Within r2SCAN on HSE06 geometries, the In_Si–Zn_Si complex in diamond cubic silicon (charge 0, spin 1/2, about Cs symmetry, nucleus: Si with 4 Si at 2.35 to 2.36 Å, 3.79 Å from the atom with the most spin, mean of 2 alike) (remark: the cell is far too small for this state; the isotropic part lacks core polarization) is found to have a Si-29 contact hyperfine constant of -6.31 MHz and a ²⁹Si dipolar hyperfine coupling T (A∥ = a_iso + 2T) of -2.85 MHz.